Calculated properties

## a-SiOCN (11 at.% H, Si40O40N18C10H14 supercell), one Ne atom, static, min.-energy site, 1 cell, d(center–nearest atom) = 2.91 Å in pristine glass, min. contact d(Ne···H) = 2.91 Å
r2SCAN+rVV10 results
remark: the glass is a bond-switching model
Ne Bader charge: -0.01 e
largest single-atom displacement of the glass network: 0.01 Å
host strain energy: 0.00 eV

## wurtzite GaN (P63mc), F on N's site next to a vacancy of Ga, charge -1
r2SCAN results
remark: such values missed their lab check
initial-state chemical shift of the N 1s binding energy with respect to the defect-free host, averaged over 3 atoms located 2.7 Å from the center of the defect: -1.88 eV
initial-state chemical shift of the N 1s binding energy with respect to the defect-free host, averaged over 2 atoms located 3.7 Å from the center of the defect: 0.04 eV
initial-state chemical shift of the N 1s binding energy with respect to the defect-free host, averaged over 2 atoms located 3.9 Å from the center of the defect: 0.03 eV

## asymmetric 78.6° tilt grain boundary about [110], (0 0 1)/(-7 7 2) in bcc Mo
LAK + Landauer transport results
remark: the same calculation in r2SCAN missed its lab check
area-specific resistance: 0.982 fΩ m²
average electron reflection coefficient, incident from the (0 0 1) grain: 54.4 %
average electron reflection coefficient, incident from the (-7 7 2) grain: 52.3 %
area-normalised Landauer conductance, G/A: 0.5433 ×10¹⁵ S/m²

## non-crystalline SiO2 with 4.1 surface OH groups per square nanometer, reaction [C11H19O2]* + Ru(tmm)(CO)3 → [C11H19O2]Ru(tmm)(CO)2* + CO (Ru(tmm)(CO)3 = tricarbonyl(trimethylenemethane)ruthenium) at a full inhibitor layer of 2,2,6,6-tetramethyl-3,5-heptanedione (enol) (bound by Hthd + OH* → C11H19O2* + H2O; 1.4 per nm²), in-plane cell area 1.45 nm²
rev-vdW-DF2//r2SCAN+rVV10 results
remark: not checked against measurements; an unconfirmed saddle; one patch of a glass that a learned potential made; the reference layer relaxed to a lower form; the slab has a lower form
energy of the transition state with respect to the separated reactants: 1.97 eV
ΔE‡ (from the adsorbed state): 2.47 eV

## 2H-MoSe2:Nb (P63/mmc, [Nb] = 6.7×10²⁰ cm⁻³, 4.17% of Mo sites), layered bulk, periodic dopants (q = 0), undoped r2SCAN+rVV10 cell, w/o SOC
TASK on r2SCAN+rVV10 geometries results
remark: the same calculation in HSE06 missed its lab check
m_opt,c of the pristine host under rigid-band hole doping to the same carrier concentration: 1.22 mₑ
optical mass m*_opt normal to c (undoped host, rigid bands, same hole concentration): 0.854 mₑ

## ScFeB4 (Pbam), crystal structure from r2SCAN, cell edges c, a, b in order of increasing length
r2SCAN + Boltzmann transport with a constant mean free path results
remark: not checked against measurements
three-axis-averaged transverse orbital Δρ/ρ(0) at Bℓ = 100 T nm (ℓ the mean free path): 1.1 %
three-axis-averaged transverse orbital Δρ/ρ(0) at Bℓ = 1000 T nm (ℓ the mean free path): 32 %
longitudinal orbital MR (three-axis average, field × mean free path = 100 T nm): 0.35 %
longitudinal orbital MR (three-axis average, field × mean free path = 1000 T nm): 7.0 %

## monoclinic ZrO2(-111) with a bridging hydroxyl coverage of 4.5 OH/nm², reaction O-H* + O-Hf(NEtMe)3* → (O)2Hf(NEtMe)2* + HNEtMe (later ligand exchange; following O-H* + Hf(NEtMe)4 → O-Hf(NEtMe)3* + HNEtMe; the grafted Hf is bonded to two O of the surface), in-plane supercell area 1.33 nm²
ωB97M-V//r2SCAN+rVV10 results
remark: not checked against measurements
reaction energy including product desorption, at the best site found: 1.06 eV
surface reaction energy excluding product desorption: 1.00 eV

## bare TiN(100) slab, dicarbonyl(methylcyclopentadienyl)(nitrosyl)molybdenum adsorbed on a full inhibitor layer of acetic acid (bound by AcOH → C2H3O2* + ½ H2; 5.6 per nm²), surface cell area 1.78 nm², p = 10 Pa
transition-state theory on rev-vdW-DF2//r2SCAN+rVV10 results
remark: not checked against measurements; its electronic state is in doubt; with estimated vibrations
log10(equilibrium coverage) of the molecularly adsorbed species at 250 °C, as a fraction of sites and with reactions neglected: -10.9

## ferroelectric orthorhombic hafnium dioxide, substitutional Ta on the Hf site, overall spin moment 1 μB when the defect charge is -4, 0 μB when it is -5
r2SCAN results
remark: an unsure charge correction; such barriers missed their lab check, and real ones can be far lower
classical activation energy for electron capture at charge -4, from the CC diagram: 0.15 eV
Marcus activation energy for electron capture by the defect in charge state -4: 0.15 eV

## Al2O3/In0.5Ga0.5As(110), O atom (bonded to 3 Al at 1.75 to 1.84 Å; 4.0 Å into the amorphous Al2O3 from the interface) in a stack
HSE06 ΔSCF results
remark: atoms' shifts narrowly missed their lab check; one small model of the interface; the alloy is an ordered stand-in
O 1s BE shift (reference: mean peak position inside the amorphous Al2O3 film): 0.41 eV

## fluorine-on-oxygen substitutional defect in amorphous indium-gallium-zinc oxide (In:Ga:Zn molar ratio of 4:2:3), O site originally coordinated by Zn (2.08 Å) and three In (2.11, 2.18 and 2.21 Å)
r2SCAN results
remark: a learned potential made the glass; not checked against measurements; one site in one model; in a larger cell the conduction band may take its electrons
(−1/+1) level's depth below the conduction band minimum: -1.09 eV

## Zn at the (10-13)[1-210] symmetric tilt grain boundary in hcp Ru, one solute atom per 0.67 nm²
RPBE results
remark: only its sign in r2SCAN was checked against measurements
change in Griffith work of interfacial separation per solute atom (Rice-Wang, negative if embrittling), solute at the energetically preferred site on either fracture surface: -1.05 eV